We ran PBEsol on MgGeSi<sub>2</sub>N<sub>4</sub> (I-4, No. 82) (remark: doubtful: it includes the strain energy of another functional's geometry) and found that its mixing enthalpy with respect to I-42d MgSiN<sub>2</sub> and I-42d GeSiN<sub>2</sub> is 35.19 meV/atom. When a nanosheet of BiSbSe<sub>3</sub> is calculated with PBEsol, the computed bandgap is 0.60 eV. We ran PBE on the (100) surface of KAlF4 (I-4m2) (18.3 Å film) and found that its valence band maximum below the vacuum level is 8.87 eV. We ran PBEsol on a (001) film of AuGa (about 13 Å thick, with Al for the outermost Ga) and found that its mean nearest-neighbour distance is 2.590 Å, its height difference Δz between the highest and lowest atoms is 11.01 Å and its distance from a substituted site to the nearest host atom in the film is 2.545 Å. We ran PBE on strontium aluminum indium sulfide (SrAlInS<sub>4</sub>) (Ama2, No. 40) and found that its E<sub>f</sub> is -1.25 eV/atom. When the (11-20) surface of CuCrSe2 (R3m) (3.6 Å film) is calculated with PBE (remark: doubtful: it includes the strain energy of another functional's geometry), the E<sub>surf</sub> is 0.32 J/m2. When beta-Si<sub>3</sub>N<sub>4</sub> is calculated with PBEsol, the unit cell dimension a is 7.627 Å and the c lattice constant is 2.911 Å. Measurements on Si3N4 (P63/m) find a = 7.595 Å (β). When ordered Mg<sub>0.5</sub>Hg<sub>0.5</sub>I<sub>2</sub> (P2<sub>1</sub>/m, No. 11) is calculated with revPBE+D3, the computed bandgap is 1.89 eV. We ran SevenNet-l3i5 (machine-learned potential) on lithium silver palladium hydride (LiAg<sub>3</sub>Pd<sub>2</sub>H<sub>4</sub>) (Amm2, No. 38) and found that its mean atomic volume is 11.3 Å3/atom. When a (11-20)-oriented surface of ordered In<sub>0.25</sub>Ga<sub>0.75</sub>P (P3m1, No. 156) (thickness t = 9.9 Å) is calculated with PBE, the E<sub>surf</sub> is 0.55 J/m2. We ran PBEsol on a (11-20)-oriented surface of nickel molybdenum phosphide (NiMoP<sub>2</sub>) (P6<sub>3</sub>/mmc, No. 194) (thickness t = 5.0 Å) and found that its mean nearest-neighbour distance is 2.249 Å, its slab thickness between the outermost nuclei is 3.486 Å and its shortest nearest-neighbor distance is 2.098 Å. We ran PBE on Ti<sub>2</sub>MoWC<sub>2</sub>N<sub>2</sub> (Pm, No. 6) and found that its mean atomic volume is 10.3 Å3/atom.